DFT results

MgZnSe2 in R3m, Se(Zn)
functional: r2SCAN+rVV10 with HSE06 band edges
unpaired electrons (charge +2): 0.00
unpaired electrons (charge +1): 1
unpaired electrons (charge 0): 0.00
unpaired electrons (charge -1): 1
unpaired electrons (charge -2): 0.00

Ba3SrTi4O12 in I4mm, neutral Va(Ba), 2a site (0, 0, 0), Ba-rich conditions
functional: r2SCAN meta-GGA
unrelaxed formation energy: 10.22 eV
change of net moment: 1.9 μB